trigonal Na₂CoCuH₆ in P-3m1, no. 164 by DFT (r2SCAN) -> shortest Co–H distance 1.56 Å, shortest Cu–H distance 1.86 Å, shortest Na–H distance 2.46 Å
orthorhombic IrSbSe in Pca2₁, no. 29 by DFT (r2SCAN) -> mean atomic volume 20.1 Å³/atom
NaCd2OsO6 in P21/c by DFT (r2SCAN) -> theoretical bandgap 0.14 eV
Cs2NaCrF6 in R-3m by r2SCAN+U -> Vzz at the Na nucleus -0.012 ×10²¹ V/m², electric field gradient asymmetry η at the sodium nucleus 0.00, size of the Na NMR quadrupolar coupling CQ 0.029 MHz, maximum sodium nuclear quadrupole resonance (NQR) frequency 0.015 MHz
monoclinic C₁₆H₁₇NO₂S in P2₁, no. 4 by r2SCAN+rVV10 -> energy above the hull (EAH) 207 meV per atom, cohesive energy per atom 4.88 eV/atom, volumetric mass density 1.38 g/cm3
monoclinic Ca₃Ir₄Ga₇ in C2/m, no. 12 by DFT (r2SCAN) -> free-carrier plasma energy without interband screening 3.85 eV, lowest principal unscreened plasma frequency 2.84 eV, position of the lowest plasmon resonance 14.36 eV, −Re(ε)/Im(ε) at a wavelength of 633 nm 0.40, solar energy absorption of an opaque layer 38 %, visible transmittance T_vis at a film thickness of 10 nm 26 %
orthorhombic Pd₃AgB in Amm2, no. 38 by DFT (r2SCAN) (remark: metallic, and in good metals electrons carry most of the heat) -> bulk/shear modulus ratio 5.25, longitudinal speed of sound 4.31 km/s, shear-wave speed cs 1.68 km/s, average acoustic velocity 1.90 km/s, Debye temperature θD 234 K, κL,min 0.73 W/(m·K)
hexagonal LiMg₄Ru₂H₁₃ in P6₃/mmc, no. 194 by hybrid DFT (HSE06) -> theoretical minimum vertical gap between the valence and conduction bands 4.53 eV, bandgap calculated with spin–orbit coupling (SOC) 4.50 eV